Simulation summary

compound  system  method  remark  bond angle θ(Si-Cl-Te) [°]
diamond cubic Si  complex formed by substitutional Te and interstitial Cl, charge +1, C1 but nearly Cs symmetry, atom: the defect's Cl, with 1 Si and 1 Te as neighbours  r²SCAN  may depend on the cell's size and k-points  146